Vacancy-mediated bismuth self-diffusion in tellurobismuthite (bismuth telluride) (ion charge: 3, path: the easiest that leads in all three directions) was studied in r²SCAN+rVV10 on a learned potential's paths, where its activation energy for migration in all three dimensions equals 1.80 eV.

Within r²SCAN+U on a learned potential's paths, Sr migration by the vacancy mechanism in SrMn3(PO4)3 (Imma) (charge: 2, path: the easiest that leads in all three directions) is found to have an activation energy for migration in all three dimensions of 2.58 eV.

Within r²SCAN+rVV10 on a learned potential's paths, diffusion of interstitial copper in BaYCuTe3 (#63) (ion charge: 1, path: the easiest that leads in all three directions) is found to have an activation energy for migration in all three dimensions of 1.37 eV.

Vacancy-mediated oxygen self-diffusion in ζ-niobium pentoxide (ion charge: -2, path: the easiest that leads in all three directions) was studied in r²SCAN on a learned potential's paths, where its activation energy for migration in all three dimensions equals 1.60 eV.

Within r²SCAN+U on a learned potential's paths, La migration by the vacancy mechanism in LaVO3 (P21/c) (charge: 3, path: the easiest that leads in all three directions) is found to have an activation energy for migration in all three dimensions of 3.23 eV.

Vacancy-mediated zirconium self-diffusion in ZrRhP (#62) (path: the easiest that leads in all three directions) was studied in r²SCAN on a learned potential's paths, where its activation energy for migration in all three dimensions equals 3.57 eV.

Diffusion of interstitial nickel in Ni2SbTe2 (#194) (path: the easiest that leads in all three directions) was studied in r²SCAN+rVV10 on a learned potential's paths, where its activation energy for migration in all three dimensions equals 1.91 eV.

Within r²SCAN on a learned potential's paths, Y migration by the vacancy mechanism in Y3C4 (P4/mnc) (path: the easiest that leads in all three directions) is found to have an activation energy for migration in all three dimensions of 1.73 eV.

Diffusion of interstitial silicon in C49-titanium disilicide (path: the easiest that leads in all three directions) was studied in r²SCAN on a learned potential's paths, where its activation energy for migration in all three dimensions equals 1.82 eV.

Within r²SCAN on a learned potential's paths, S migration by the interstitial mechanism in BiScS3 (R3c) (path: the easiest that leads in all three directions) is found to have an activation energy for migration in all three dimensions of 0.53 eV.

Within r²SCAN on a learned potential's paths, Ba migration by the vacancy mechanism in BaSc2(SeO3)4 (P-1) (charge: 2, path: the easiest that leads in all three directions) is found to have an activation energy for migration in all three dimensions of 5.62 eV.

Vacancy-mediated magnesium self-diffusion in Mg3Ti9O20 (#1) (ion charge: 2, path: the easiest that leads in all three directions) was studied in r²SCAN+U on a learned potential's paths, where its activation energy for migration in all three dimensions equals 3.99 eV.

Diffusion of interstitial strontium in SrRu2O6 (#162) (ion charge: 2, path: the easiest that leads in all three directions) was studied in r²SCAN on a learned potential's paths, where its activation energy for migration in all three dimensions equals 3.14 eV.

Within r²SCAN on a learned potential's paths, vacancy-mediated lanthanum self-diffusion in perovskite lanthanum scandate (ion charge: 3, path: the easiest that leads in all three directions) is found to have an activation energy for migration in all three dimensions of 3.45 eV.

Vacancy-mediated oxygen self-diffusion in zinc tungstate (ZnWO4) (#13) (ion charge: -2, path: the easiest that leads in all three directions) was studied in r²SCAN on a learned potential's paths, where its activation energy for migration in all three dimensions equals 2.61 eV.

Vacancy-mediated calcium self-diffusion in calcium borohydride borate (Ca3(BH4)3(BO3)) (#36) (ion charge: 2, path: the easiest that leads in all three directions) was studied in r²SCAN on a learned potential's paths, where its activation energy for migration in all three dimensions equals 1.80 eV.

Within r²SCAN on a learned potential's paths, vacancy-mediated copper self-diffusion in stannite Cu2CoSiS4 (ion charge: 1, path: the easiest that leads in all three directions) is found to have an activation energy for migration in all three dimensions of 1.29 eV.

Ti migration by the interstitial mechanism in Ti5Ga3Al (P63/mcm) (path: the easiest that leads in all three directions) was studied in r²SCAN on a learned potential's paths, where its activation energy for migration in all three dimensions equals 0.47 eV.

Mg migration by the vacancy mechanism in corundum-type Mg4Ta2O9 (P-3c1) (charge: 2, path: the easiest that leads in all three directions) was studied in r²SCAN on a learned potential's paths, where its activation energy for migration in all three dimensions equals 1.40 eV.

Within r²SCAN on a learned potential's paths, vacancy-mediated sodium self-diffusion in Na2Cu(NO3)4 (#14) (ion charge: 1, path: the easiest that leads in all three directions) is found to have an activation energy for migration in all three dimensions of 0.61 eV.

Within r²SCAN on a learned potential's paths, Al migration by the vacancy mechanism in wurtzite AlN (P63mc) (charge: 3, path: the easiest that leads in all three directions) (remark: The barrier in all three directions came out 0.12 eV below that of the easiest path, which can't be so. The two calculations differ in their size corrections or in the hops that they took to DFT, and both are that unsure) is found to have an activation energy for migration in all three dimensions of 2.33 eV.

Within r²SCAN on a learned potential's paths, vacancy-mediated zinc self-diffusion in beta-zinc diphosphide (ion charge: 2, path: the easiest that leads in all three directions) is found to have an activation energy for migration in all three dimensions of 2.22 eV.

Within r²SCAN on a learned potential's paths, Rh migration by the vacancy mechanism in NiRh4 (I4/m) (path: the easiest that leads in all three directions) is found to have an activation energy for migration in all three dimensions of 1.47 eV.

Within r²SCAN on a learned potential's paths, diffusion of interstitial zinc in ordered Cd0.2Zn0.8Se (#160) (ion charge: 2, path: the easiest that leads in all three directions) is found to have an activation energy for migration in all three dimensions of 1.54 eV.

Within r²SCAN on a learned potential's paths, vacancy-mediated carbon self-diffusion in Ti2Ta2C3 (#12) (path: the easiest that leads in all three directions) is found to have an activation energy for migration in all three dimensions of 4.53 eV.

Diffusion of interstitial calcium in CaHgSn (#186) (path: the easiest that leads in all three directions) was studied in r²SCAN on a learned potential's paths, where its activation energy for migration in all three dimensions equals 2.75 eV.

Vacancy-mediated sulfur self-diffusion in Ba2ZrS4 (#139) (ion charge: -2, path: the easiest that leads in all three directions) was studied in r²SCAN+rVV10 on a learned potential's paths, where its activation energy for migration in all three dimensions equals 1.21 eV.

Within r²SCAN on a learned potential's paths, vacancy-mediated nickel self-diffusion in CoNi2 (#71) (path: the easiest that leads in all three directions) is found to have an activation energy for migration in all three dimensions of 1.28 eV.

Within r²SCAN on a learned potential's paths, vacancy-mediated zinc self-diffusion in orthorhombic zinc germanium nitride (ion charge: 2, path: the easiest that leads in all three directions) is found to have an activation energy for migration in all three dimensions of 1.35 eV.

N migration by the interstitial mechanism in ScHfN2 (R-3m) (path: the easiest that leads in all three directions) was studied in r²SCAN on a learned potential's paths, where its activation energy for migration in all three dimensions equals 1.22 eV.

Within r²SCAN on a learned potential's paths, S migration by the interstitial mechanism in InS (Pnnm) (path: the easiest that leads in all three directions) is found to have an activation energy for migration in all three dimensions of 1.56 eV.

Within r²SCAN on a learned potential's paths, diffusion of interstitial calcium in Ca6AuIn2 (#136) (path: the easiest that leads in all three directions) is found to have an activation energy for migration in all three dimensions of 0.20 eV.